Calculated properties

orthorhombic KCuSe (Cmcm) | PBEsol | frequency of the lowest Γ-point optical mode (negative values denote imaginary frequencies) 23.60 cm⁻¹
monoclinic Zn2HgSe2Te (Cm), +1.5% shear deformation between [100] and [010] | PET-MAD-S 1.6 (machine-learned potential) | frequency of the lowest Γ-point optical mode (negative values denote imaginary frequencies) 26.56 cm⁻¹
hexagonal V2CIn (P6_3/mmc) | HSE06 | frequency of the lowest Γ-point optical mode (negative values denote imaginary frequencies) 71.28 cm⁻¹
Al3Tl2P3S3 (Pm) | PBEsol | frequency of the lowest Γ-point optical mode (negative values denote imaginary frequencies) 28.92 cm⁻¹